Simulation summary

At the SCAN level, Nb2VB4 in Immm, #71 (remark: doubtful: it includes the strain energy of another functional's geometry) shows an E_form of -0.7 eV atom⁻¹.